First-principles data

Crystal, Case, Method, Percentage ratio of third-order to harmonic forces under classical thermal sampling, Four-phonon share of heat-carrying phonon scattering in per cent, Percentage of lattice thermal conductivity from wave-like tunnelling
perovskite BiO3Sr, 300 K, r2SCAN, 19, 17, 29